First-principles data

* hydroxylated α-cristobalite SiO₂(101) (single silanols, 4.9 OH/nm²), band of the antisymmetric C-H stretch of CH3 bonded to O (2 modes per cell) at the reacting site after the step O-H* + SiMe3(OMe) → O-SiMe2(OMe)* + CH4, cell area 1.6 nm²: rev-vdW-DF2 (remark: the product may have lower forms) mean bond distance of the stretching bonds 1.101 Å